At the HSE06 ΔSCF on r²SCAN+rVV10 geometries level, a surface Ga atom (bonded to 5 O, and to O of the adsorbate; 1.8 Å below the adsorbate-free surface's top heavy atom) beside the adsorbed product of the step O-GaEt2* + H2O → O-GaEt(OH)* + C2H6 (earlier: GaEt3 binds at O-H and loses Et as C2H6) on hydroxyl-covered β-Ga2O3(010) slab with 5.8 terminal and 5.8 bridging OH per nm² of surface (areal coverage of 0.73 per square nanometer) (remark: its lab check passed, but had no case like this; the product may have lower forms) shows a Ga 2p3/2 CLS relative to the substrate component of -0.20 eV.
According to PBEsol ΔSCF on r²SCAN+rVV10 geometries, a surface Ga atom (bonded to 3 N, and to O of the adsorbate; 0.1 Å above the adsorbate-free surface's top heavy atom) beside reacted RuO4 (split into O3Ru (on Ga and N) and O (on Ga)) on bare GaN(10-10) (coverage 1.01 per nm²) (remark: its lab check passed, but had no case like this; other products may be lower; less sure, as electrons probably drifted into a level that the hole pulls down) has a Ga 2p3/2 CLS relative to the substrate component of 0.72 eV.